Calculated properties

Ir3Ge [No. 140], neutral iridium monovacancy (V_{Ir}) (13-fold site), 32 atoms per supercell | HSE06 | DOS near E_F (about ±0.4 eV) 0.407 states/eV per atom
AgCu4Bi [F-43m], Pt substituting for Ag, 1 in 4 | r²SCAN+rVV10+SOC (remark: doubtful) | DOS near E_F (about ±0.4 eV) 0.269 states/eV per atom
Ni4IrCa2Sb3 [No. 21], iron-on-nickel substitution (Fe_{Ni}) (site 3 of 3), substituted fraction x = 1/12 | vdW-DF-cx | DOS near E_F (about ±0.4 eV) 0.819 states/eV per atom | spin polarisation in the vicinity of the Fermi level 1.24 % | net spin magnetization integrated over the cell 2.604 μB | largest atomic spin magnetic moment 1.989 μB
K2HfNbO6 [Fm-3m] | HSE06 | DOS near E_F (about ±0.4 eV) 0.393 states/eV per atom
Sc3Ni7P4 [C2/m], neutral Ni vacancy (site 1 of 4), 28-atom cell | rMS-RPBEl | DOS near E_F (about ±0.4 eV) 0.585 states/eV per atom
Zn2Ag2Ca [No. 139], neutral calcium monovacancy (V_{Ca}), 25 atoms per supercell | optB86b-vdW | DOS near E_F (about ±0.4 eV) 0.432 states/eV per atom
HgIn2Te2 [No. 2], neutral interstitial tellurium (Te_{i}), 30 atoms per supercell | PBEsol (remark: doubtful: a label or description may not fit the structure that was computed) | DOS near E_F (about ±0.4 eV) 0.346 states/eV per atom
ordered Sn0.4Si0.2Ge0.4 [No. 1], neutral interstitial tin (Sn_{i}), 30 atoms per supercell | TM | DOS near E_F (about ±0.4 eV) 0.185 states/eV per atom
Zr4AlN2 [Cmcm] | r²SCAN+D3(BJ) | DOS near E_F (about ±0.4 eV) 0.386 states/eV per atom
Ru2EuP2 [No. 139], neutral phosphorus antisite on the ruthenium site (P_{Ru}), 25 atoms per supercell | PBEsol | DOS near E_F (about ±0.4 eV) 1.300 states/eV per atom | spin polarisation in the vicinity of the Fermi level 69.01 % | net spin magnetization integrated over the cell 33.71 μB | largest atomic spin magnetic moment 6.648 μB
SnPd4Ca2Ge3 [No. 115], silicon-on-germanium substitution (Si_{Ge}) (4-fold site), substituted fraction x = 1/12 | HSE06 | DOS near E_F (about ±0.4 eV) 0.385 states/eV per atom
ZnAu2Sc2Mg3 [No. 115] | r2SCAN | DOS near E_F (about ±0.4 eV) 0.459 states/eV per atom
PtSnS2Te2 [No. 156], gallium-on-tin substitution (Ga_{Sn}), x_Ga = 25% | LDA | DOS near E_F (about ±0.4 eV) 0.249 states/eV per atom
PtTeSe4 [C2/m], Sb substituting for Se (2-fold site), 1 in 24 | HSE06+D3(BJ) | DOS near E_F (about ±0.4 eV) 0.244 states/eV per atom
Sn3Ge4C [No. 156] | OFR2 | DOS near E_F (about ±0.4 eV) 0.144 states/eV per atom
GaZnCuY3Mg3 [No. 143], neutral interstitial carbon atom (C_{i}), 27 atoms per supercell | PBEsol | DOS near E_F (about ±0.4 eV) 0.732 states/eV per atom